Computed values

crystal; symmetry; system; theory; remark; result
LaLu2NbO7; Cmcm; -; r²SCAN; -; E_form -3.7 eV/atom
LuNi6Se8; Fm-3m; on the lattice of LuCu6Se8; r²SCAN-L; -; electronic density of states near the Fermi level (within about 0.4 eV) 1.089 states/eV per atom
AgSn2Se3; C2/m; Immm order; r²SCAN; -; "a-axis lattice constant 7.086 Å; b 12.33 Å; c 4.128 Å; mass density 6.593 g cm⁻³; mean distance to the closest neighbouring atom 2.880 Å"
Co4Ga; I4/m; -; r²SCAN; doubtful; lowest zone-centre optic mode frequency (negative when imaginary) 183.1 cm⁻¹